DFT results

B2 rubidium bromide, (1 1 0) surface plane, film 8.6 angstroms in thickness by PBEsol => CBM depth below vacuum 1.58 eV
ordered Mg$_{0.75}$Zn$_{0.25}$O, (100) slab, thickness ≈ 8 Å, Cd substituted for the outermost Mg by PBE => CBM depth below vacuum 3.86 eV